We ran r2SCAN+rVV10 on the tetragonal (P42/nmc) phase of Hf0.25Zr0.75O2 doped with Mg on 6.25% of cation sites, with 3.12% of the O sites vacant for charge compensation (fully relaxed Zr23Hf7Mg2O62 supercell, one special quasi-random structure) (remark: this method missed its lab check) and found that its mean strain-clamped static permittivity, electronic plus ionic is 39.1, its lowest principal static dielectric constant at constant strain is 20.5, its intermediate principal clamped static permittivity ε^S is 38.9 and its highest principal static relative permittivity at constant strain is 58.0.

We ran HISS on a N_{i} center in baddeleyite (zirconia) (total magnetization (μB): 1 for q = +2, 0 for q = +1) and found that its configuration coordinate displacement ΔQ for the +2/+1 transition is 3.04 amu^½ Å and its maximum ionic displacement between the +2 and +1 charge states is 0.44 Å.

When the reaction Me* + H* → CH4 (ligand's removal by adsorbed hydrogen; following CH4 → Me* + H*) on clean Al(111) (lateral cell area of 1.10 nm²) is calculated with transition-state theory on r2SCAN+rVV10 (remark: not checked against measurements), the log10 of the rate constant in s⁻¹ at 100 °C is 0.0, the log10 of the rate constant in s⁻¹ at 200 °C is 2.8, the log10 of the rate constant in s⁻¹ at 300 °C is 4.6 and the log10 of the rate constant in s⁻¹ at 400 °C is 5.8.

When the recoil ejection of MoCl2 from the surface of initially bare Mo(100), then modified (added Cl: 7.6 per nm²) (kick along the outward normal to the group MoCl2 as a whole with ligands that it shared with its neighbours, which has 9 Mo-Mo and 2 Cl-Mo bonds to the surface and whose Mo lies 2.03 Å below the highest atom, 0.79 nm² cell at 0 K) is calculated with r2SCAN+rVV10 on r2SCAN geometries (remark: the same calculation in r2SCAN missed its lab check on differences between elements' cohesive energies), the E_removal (neutral MoCl2 to infinite separation, unrelaxed) is 9.62 eV.

When vacancy-assisted gold migration in orthorhombic ZrSi2 (zirconium disilicide) [Cmcm] (Si-site substitution with a V_Si partner, c < a < b setting) is calculated with optB86b-vdW on r2SCAN geometries (remark: not checked against measurements; activation energies built on it missed their lab check), the activation energy for migration in the [100] direction is 1.26 eV, the upper bound on the migration barrier within the (010) plane is 1.26 eV, the upper bound on the barrier to 3D long-range migration, E_m is 2.28 eV and the highest saddle-point energy for solute jumps, relative to the most stable solute–vacancy pair is 1.26 eV.

When the (Sb_{Si}–Si_{i}) defect complex in diamond cubic silicon [Fd-3m] (net spin moment: 0 μB for charge +1, 1 μB for charge 0, metastable defect configuration for charge +1) is calculated with DD-r2SCAN (remark: it has rearranged away from the named sites; such values missed their lab check), the E_em^vert (e⁻ capture, initial q = +1) is 0.98 eV, the vertical photoionisation energy for electron release from charge state 0 is 1.06 eV, the classical (Franck-Condon) emission energy for radiative hole capture at charge 0 is 0.09 eV and the vertical photoionisation energy for hole release from charge state +1 is 0.17 eV.

We ran rev-vdW-DF2 on the band of the bend of PH bonded to Ga, In and P (the higher in wavenumber of 2 such; one mode per cell) at the reacting site before the step Zn(CH3)2(g) + H* → ZnCH3* + CH4(g) (at a surface P atom; with one H on each dimer) on In0.5Ga0.5P(001)(2×2)-H (A_cell = 1.3 nm²) (remark: not checked against measurements) and found that its absolute IR intensity A per cell (E-field perpendicular to the surface) is 0.1 km/mol.

We ran ωB97M-V//ωB97X-D3(BJ) on the oxidative addition reaction RuCl2(CO)2 + H2O → RuH(OH)Cl2(CO)2 in the gas phase and found that its Eckart transmission coefficient for the highest-energy transition state at 100 °C is 1.8, its Eckart transmission coefficient for the highest-energy transition state at 200 °C is 1.4, its Eckart transmission coefficient for the highest-energy transition state at 300 °C is 1.3 and its Eckart transmission coefficient for the highest-energy transition state at 400 °C is 1.2.

We ran G0W0@ωB97X-D3(BJ)//ωB97X-D3(BJ) on gaseous SnCl3(O2CH) (name: trichloro(formato)tin) (remark: not checked against measurements) and found that its binding energy of occupied level 8, counted from the highest, with levels of like energy grouped is 14.1 eV, its binding energy of occupied level 9, counted from the highest, with levels of like energy grouped is 14.2 eV, its binding energy of occupied level 10, counted from the highest, with levels of like energy grouped is 16.8 eV, its binding energy of occupied level 11, counted from the highest, with levels of like energy grouped is 17.1 eV, its binding energy of occupied level 12, counted from the highest, with levels of like energy grouped is 17.7 eV and its binding energy of occupied level 13, counted from the highest, with levels of like energy grouped is 18.4 eV.

We ran PBEsol on N at the Cu(111)/α-quartz SiO2(0001) coincidence interface with O-terminated SiO2 (solute coverage 1 atom per 0.66 nm², 4:1 coincidence cell, 0° rotation, SiO2 strained 2.8% and 2.8%) (remark: not checked against measurements; an idealized interface, with no sites tried inside the SiO2) and found that its min E_seg vs. interstitial solute in bulk Cu (E_seg < 0: segregation favored) is -0.70 eV.

We ran HSE06-D3(BJ)//r2SCAN+rVV10 on the reaction O-Si(OEt)3* + H2O → O-Si(OH)(OEt)2* + EtOH (co-reactant's ligand exchange; following O-H* + Si(OEt)4 → O-Si(OEt)3* + EtOH; the grafted Si is bonded to two O of the surface) on hydroxylated monoclinic HfO2(-111), with 2.3 terminal OH and 2.3 bridging OH per nm² (1.31 nm² cell) (remark: not checked against measurements) and found that its energy of adsorption before reaction, with negative values for bound states is -1.29 eV and its overall reaction energy at the best site found, separated reactants to separated products is 0.11 eV.

We ran HSE06 + one-dimensional multiphonon theory on the (As_{Ge}–V_{Ge}) defect complex in diamond-cubic germanium [Fd-3m] (total magnetization (μB): 1 for q = -2, 0 for q = -3) (remark: less sure for a partly filled level; other routes probably dominate; such values missed their lab check badly, and real capture can be far faster) and found that its direct multiphonon-emission cross section for conduction-band electron capture at room temperature, q = -2 is 1.1e-17 cm², its direct multiphonon-emission cross section for conduction-band electron capture at 150 K, q = -2 is 8.4e-19 cm², its direct multiphonon-emission cross section for conduction-band electron capture at 450 K, q = -2 is 3e-17 cm², its electron trapping coefficient at room temperature via direct multiphonon emission, trap charge state -2 prior to capture is 2.8e-10 cm³/s and its activation energy of the electron capture cross-section near 300 K, charge state -2 is 0.08 eV.